Simulation summary

tetragonal VRu$_4$Si$_3$ (P4/mmm), neutral Ru on the vanadium site, 32-atom cell by r²SCAN => D(E) averaged from about 0.4 eV below to about 0.4 eV above E$_F$ 0.409 states/eV per atom, spin polarisation of the electronic states near the Fermi level 51.83 %, M$_{tot}$ per cell 3.07 Bohr magnetons, largest single-site spin moment (m$_{max}$) 1.286 Bohr magnetons
Hg2Zn3Se2Te3 (Cm), neutral Hg-on-Zn antisite (site 3 of 3), 30-atom cell by PBEsol => computed energy of the lowest unoccupied state relative to the highest occupied state 0.000 eV